Formula  Space group  Case  Functional  Remark  Result
PtAl2  Fm-3m  Sc-for-Pt substitution (ScPt)  r2SCAN  -  Bader charge on Sc 1.28 e; local magnetic moment on Sc 0 Bohr magnetons; relaxation volume 11.2 Å3; nearest Sc–Al separation 2.83 Å; nearest Sc–Pt separation 3.33 Å
single Sc atom on Se-deficient freestanding monolayer 1H-WSe2, two neighbouring Se atoms removed from the top surface  -  adsorbed state for incidence from below  r2SCAN+rVV10  -  Bader charge on the Sc atom 1.38 e; Hirshfeld atomic spin moment, Sc 0.78 Bohr magnetons; total magnetization 1 Bohr magnetons; closest Sc–Se distance 2.52 Å; closest Sc–W distance 3.22 Å
RuAl  Pm-3m  Sc migration by the vacancy mechanism, on Al's site, paired with a vacancy of Al  r2SCAN  a structure wasn't relaxed in its final electronic state; in the lowest pair an atom of Ru has filled the Al vacancy and left its own site empty  Bader charge of Sc in the lowest-energy configuration 1.50 e; Sc magnetic moment in the lowest-energy configuration 0.01 Bohr magnetons; ΔV_rel (ground state) 5.0 Å3; nearest scandium-ruthenium separation in the lowest-energy state 2.62 Å; nearest scandium-aluminum separation in the lowest-energy state 2.96 Å
4H-SiC  -  pair made of interstitial O and a Sc-for-Si substitution (O_i–Sc_Si), 4H polytype, charge -1, on the Si site with 4 C at 1.88 to 1.89 Å and the C site with 4 Si at 1.89 Å, atom: Sc with 1 O at 2.00 Å and 5 C at 2.12 to 2.90 Å, part of the defect  r2SCAN  -  ground-state Bader charge of Sc 1.72 e